DFT results

Formula	Space group	System	Functional	Remark	Result
the gas-phase reaction CH3CH(CH3)NHCCH → CH3CHCH2 + CHCNH2	-	-	CCSD(T)//PBE0-D3(BJ)	not checked against measurements	reaction enthalpy at 298 K 78.0 kJ mol⁻¹
substrate-free Hf0.5Zr0.5O2 film 5 cation layers thick, cut parallel to the (101) plane of the tetragonal P42/nmc crystal	-	indexed using lattice parameters 3.6, 3.6 and 5.2 Å, alternating planes of hafnium and zirconium, uptake of 5 H2O per 45 Å² cell on each face	r2SCAN+rVV10	not checked against measurements	in-plane surface stress τ in the direction of the 7.16 Å cell vector (positive in tension) -1.65 N/m; surface stress τ transverse to the 7.16 Å unit-cell edge (τ > 0 tensile) 0.78 N/m; shear surface stress along the 7.16 Å cell edge (absolute value) 0.17 N/m
a-InGaZnO4 at a low density of 4.75 g/cm³	-	O atom (bonded to 1 Ga and 2 Zn; 3.40 Å from the defect) at an O vacancy holding one H (charge -1; as H on metal; the missing O was bonded to 1 In and 2 Ga; nearest metals Ga at 1.6 Å, Ga at 1.8 Å, In at 2.3 Å, Zn at 3.2 Å and Zn at 3.2 Å)	HSE06 on r2SCAN geometries	such values missed their lab check; a learned potential made the glass; metals trap two of the electrons, and in HSE06 such forms are almost never as stable as charge +1	¹⁷O NMR quadrupolar coupling parameter C_Q 5.15 MHz
H-terminated Si(111) (apart from the reaction site)	-	band of the umbrella of SiH3 bonded to Si (one mode per cell) at the reacting site after the step SiH4(g) → SiH3* + H* (at two neighbouring top atoms (bare Si and bare Si)), cell area 1.2 nm²	r2SCAN+rVV10	not checked against measurements; this method's intensities are noisy on Si and Ge, and weak ones by twofold or more; the product may have lower forms	out-of-plane IR intensity per cell 120 km/mol
the gas-phase dissociation TaHF2 → TaF2 + H	-	-	r2SCAN-D4//ωB97X-D3(BJ)	not checked against measurements; a ground state's spin is unsure	bond dissociation energy at 0 K 3.13 eV
pristine AlN(10-10)	-	O atom (in CHO2; bonded to C, and to Al of the surface; one of 2 alike) of reacted HCOOH (split into CHO2 (on Al) and H (on N)), surface coverage 1.08 nm⁻²	HSE06 ΔSCF on r2SCAN+rVV10 geometries	its lab check passed, but had no case like this; other products may be lower; less sure, as electrons probably drifted into a level that the hole pulls down	oxygen 1s ionisation energy referred to the adsorbate-free surface's vacuum level after calibration against a single measured line 538.09 eV
α-quartz SiO2(10-10) with 7.6 vicinal silanols per nm²	-	reaction O-H* + SiMe3(NMe2) → O-SiMe3* + HNMe2 (first ligand exchange), 1.31 nm² surface cell	ωB97M-V//r2SCAN+rVV10	r2SCAN+rVV10 missed its lab check on barriers; a barrierless path may exist; a higher saddle may lie on the way; a lower path may exist; other bonds change too; the saddle covers only a later part of the step	Ea,rev (from adsorbed products) 1.58 eV; overall kinetic barrier for reaction and desorption (largest cumulative climb between any state and a later one) 0.89 eV
orthorhombic Si2N2O (disilicon dinitride oxide)	Cmc21, #36	defect pair of a substitutional fluorine impurity at the oxygen site and a hydrogen interstitial defect (F_O–H_i), charge -1, spin 1/2, about Cs symmetry, nucleus: N with 3 Si at 1.71 to 1.79 Å, 1.79 Å from the atom with the most spin, mean of 2 alike	HSE06	this charge is never the stable one	isotropic part of the nitrogen-14 hyperfine tensor 20.1 MHz; axial part b of the ¹⁴N hyperfine interaction (A∥ = a_iso + 2b) 1.69 MHz; ¹⁴N nuclear quadrupole coupling constant -2.38 MHz; quadrupolar asymmetry parameter ηQ 0.22; local spin population from Voronoi analysis 0.040 electrons; s contribution to the site's PAW-sphere spin magnetisation 0.006 electrons